Computed values

[DFT-r2SCAN] Ba3MgSn3(001) [Pmmn, #59], differently terminated: γ_surf = 0.29 J m⁻²
[DFT-r2SCAN] Re5B6 [P63/mmc, #194]: bulk modulus = 362 GPa
[DFT-r2SCAN] GaAlF6 [R-3, #148]: G-modulus = 59 GPa, modulus of elasticity in tension = 124 GPa
[r²SCAN+D4] Li2YBiTe [R-3m, #166]: formation energy from the elements = -0.98 eV per atom
[r²SCAN+rVV10] h-BN [P63/mmc]: volumetric mass density = 2.33 g/cm^3, ΔE vs. competing phases = -1229 meV atom⁻¹, atomisation energy per atom = 6.96 eV per atom [experiment: density 2.255 g/cm³ (hexagonal, 293 K), cohesive energy 6.6 eV per atom (hexagonal)]
[the study of a defect (r²SCAN+rVV10, against HSE06's band edges, with one trapped carrier's self-interaction removed)] BaNd2PdO5 [P4/mbm, #127], calcium substituting for neodymium: mid-gap defect formation energy in the most favourable chemical-potential limit = -0.51 eV
[DFT-HSE06] Ba4PdSe5 [I4/m] (remark: the magnetic order is undecided): largest atomic magnetic moment = 1.01 μB, saturation magnetization = 0.00 T
[DFT-r2SCAN] LiAsTeO6 [P312, #149]: {0001} Wulff area fraction = 56 %
[DFT-r2SCAN] SrLa2O4 [I-42d, #122]: volumetric mass density = 6.64 g/cm^3, atomisation energy per atom = 6.42 eV per atom
[r²SCAN+rVV10] Y6C5 [P-3m1, #164]: formation energy from the elements = -0.37 eV per atom
[HSEsol] Ag12Mg5PdSi6Se24 [C2, #5]: volume = 24.3 Å3/atom
[DFT-PBEsol] Ba10Sr6La4Cu5O10N10 [Immm, #71]: formation energy from the elements = -1.58 eV per atom